| Formula | Symmetry | Theory | Result |
|---|---|---|---|
| Pt₆PbSi₂ | P6̄, no. 174 | DFT (PBE) | DOS within ~0.2 eV of E_F 0.200 states/eV per atom |
| Bi₂PbSnO₆ | R3̄, no. 148 | SevenNet-l3i5 (machine-learned potential) | C44 28.97 GPa; Poisson's ratio (Hill) 0.298; isotropic aggregate V_P 3.500 km s⁻¹; transverse elastic wave velocity in the polycrystal 1.877 km s⁻¹; Debye temperature (elastic) 242.9 K |
| NbZrN₂ | P6̄m2, no. 187 | DFT (PBE) | volume per atom 11.5 Å^3/atom |
| NbRu2IrO8 | Cmm2 | SevenNet-l3i5 (machine-learned potential) | volume per atom 11.2 Å^3/atom |